Computed values

Q: What does r2SCAN give for a near-interface V_O–N defect in the m-HfO₂(001)/a-SiO₂ stack (at a depth of 0.6 Å in amorphous SiO₂ from interface 1) (remark: one site in one model; the defect moves or rebonds away from this site; includes a wider rearrangement of the stack; the same calculation in HSE06 missed its lab check)?
A: The (+1/-1) charge transition level above the VBM of monoclinic HfO₂ is 1.93 eV.